## AuMg$_7$ (space group Fm$\bar{3}$m, cubic), calcium at the magnesium position (next to 12 Mg), 1 out of 56
rMS-RPBEl results
remark: doubtful
density of states within about 0.4 eV of the Fermi level: 0.474 states/eV per atom

## Ga$_{13}$Mg$_3$ (space group Amm2, orthorhombic), aluminum at the gallium position (site 3 of 7), 1 out of 26
SOGGA11 results
density of states within about 0.4 eV of the Fermi level: 0.364 states/eV per atom